First-principles data

With hybrid DFT (HSE06), we obtain for the (110) surface of V2SiO4 (Pnma) (ending in 2 O over SiO, O, V and 2 V, from the bulk band edges) an ionization energy of 5.2 eV.